{"formula": "Cs₂GeF₂Cl₄", "sg": "I4/mmm", "case": "+2% biaxial strain in the (001) plane", "xc": "PBEsol", "volume per atom [Å^3/atom]": 28.3}
{"formula": "ordered Ge₀.₃Si₀.₇", "sg": "R3m", "xc": "HSE06", "calculated min. direct gap [eV]": 1.795}
{"formula": "Mn2N", "sg": "Pnnm", "xc": "r²SCAN", "electronic DOS in a window of about ±0.2 eV centered on the Fermi energy [states/eV per atom]": 0.388, "spin polarisation near the Fermi level [%]": 12.56, "maximum site-projected spin moment [μ_B]": 2.516, "measured": "Mn2N (ξ-Fe2N type, Pbcn): ordered moment 1.4 μB (for Mn, 230 K, neutron diffraction)"}
{"formula": "AgLaZnIn₂ intermetallic", "sg": "I4mm", "case": "on the lattice of MgLaZnIn2", "xc": "r²SCAN", "electron-phonon resistivity at 300 K [μΩ cm]": 24.5}
{"formula": "ordered BiSeI₀.₅Br₀.₅", "sg": "Pm", "xc": "r2SCAN+D3(BJ)", "volume per atom [Å^3/atom]": 34.0}
{"formula": "ScIr₂Ga₄ intermetallic", "sg": "R3̄m", "xc": "r2SCAN+SOC", "formation energy from the elements [eV atom⁻¹]": -0.68}
{"formula": "Au₄AgIn intermetallic", "sg": "C2/m", "xc": "LDA", "formation energy from the elements [eV atom⁻¹]": -0.12}
{"formula": "copper tin gallium oxide (CuSn₂GaO₄)", "sg": "C2/m", "case": "+1% uniaxial strain along [001]", "xc": "HSE12s", "softest optical mode frequency at q = 0 (negative if unstable) [cm⁻¹]": 80.19}